Within a tunnelling model on HSE06 + SOC, substitutional B on Si site 1 (3 Co and 2 Si neighbors) in layer 1 of the a-Co$_{0.50}$Si$_{0.50}$/Si interface (sample 1) is found to have a log10 of the specific contact resistance in Ω cm² of -8.98.